Calculated properties

When Li$_8$O$_6$Zr (R$\bar{3}$) is calculated with PET-OMAD-S (machine-learned potential), the volume is 8.8 Å3/atom. We ran MACE-MPA-0+D3(BJ) (machine-learned potential) on MoW3S8 (Imm2) (-0.8% biaxial strain in the (001) plane) and found that its strain energy E$_s$ is 1.247 meV/atom and its average of the two in-plane principal stresses (tension taken as positive) is -1.436 GPa.